Calculated properties

According to transition-state theory on optB88-vdW//r2SCAN+rVV10, the reaction O-H* + HfCp(OMe)3 → O-Hf(C5H5)(OMe)2* + MeOH (HfCp(OMe)3 = (cyclopentadienyl)trimethoxohafnium) at a full inhibitor layer of butanethiol (bound by BuSH + OH* → C4H9S* + H2O; 3.3 per nm²) on amorphous HfO2 with 6.7 OH per nm² (1.19 nm² cell, gas at 10 Pa) (remark: not checked against measurements; a surface atom is drawn up, over an unknown barrier; an unconfirmed saddle; one patch of a glass that a learned potential made; with estimated vibrations) has a log10 k_fwd (k_fwd in s⁻¹, adsorbed reactant) at 250 °C of -1.6.